Computed values

Q: What does HSE06 on r²SCAN geometries give for an O atom (bonded to 2 In, 1 Ga and 1 Zn; 2.49 Å from the defect) at interstitial H (charge -1; as a hydroxyl; nearest metals Ga at 2.4 Å, Zn at 2.6 Å, Ga at 2.6 Å, Ga at 2.6 Å and In at 2.9 Å) in amorphous multicomponent oxide with In, Ga and Zn cations in a mole ratio of 2:1:1 (remark: such values missed their lab check; a learned potential made the glass; the structure isn't a minimum in HSE06; metals trap two of the electrons, and in HSE06 such forms are almost never as stable as charge +1; includes a lasting rearrangement of the glass)?
A: The quadrupole coupling C_Q of ¹⁷O is -3.06 MHz.